With BEEF-vdW, we obtain for the (010) surface of Mo2C [Pnnm] (13.0 Å film) a vacuum work function of 4.00 eV. Experimentally, Mo2C (phase not stated) has a work function of 4.74 eV.
With PBEsol, we obtain for the (110) facet of Ag$_{4}$CoSc$_{5}$ [P4/mmm, No. 123] (9.2 Å film) a vacuum work function of 3.59 eV.
With r2SCAN, we obtain for the (001) facet of Nb$_{2}$Ti$_{3}$C$_{4}$ [C2/m, No. 12] (19.6 Å film) a vacuum work function of 3.42 eV.
With HSEsol, we obtain for the (100) surface of PtNi3 [I4/mmm] (9.0 Å film) (remark: doubtful: the cells may be in different spin or electronic states, so their differences needn't come from the stated change) a vacuum work function of 4.57 eV.
With HSE06, we obtain for the (100) facet of BiPt$_{2}$Y$_{2}$ [P4/mbm, No. 127] (15.8 Å film) a vacuum work function of 3.23 eV.
With r2SCAN+SOC, we obtain for the (001) facet of InTiHf$_{3}$ [Cmcm, No. 63] (6.5 Å film) a vacuum work function of 3.94 eV.
Calculations on the (110) facet of Ru$_{3}$Ta$_{2}$La [P4/mmm, No. 123] (4.4 Å film) with HSE06 yield a vacuum work function of 3.77 eV.
Calculations on the (010) surface of Ni3Cu [C2/m] (4.9 Å film) with r2SCAN yield a vacuum work function of 4.28 eV.
With r2SCAN+rVV10, we obtain for a (1 0 0)-oriented surface of titanium ruthenium cobalt silicide Ti2RuCoSi2 [No. 31] (3.8 Å film) a vacuum work function of 4.12 eV.
With HSE06, we obtain for the (10-10) surface of Sr2Ni4GeSi [P-3m1] (7.0 Å film) a vacuum work function of 2.99 eV.
Calculations on the (110) surface of Fe2CoPd3 [P4/mmm] (5.6 Å film) with PBEsol yield a vacuum work function of 4.77 eV.
Calculations on the (100) facet of Hf$_{2}$Te [C2/m, No. 12] (7.5 Å film) with PBEsol yield a vacuum work function of 4.05 eV.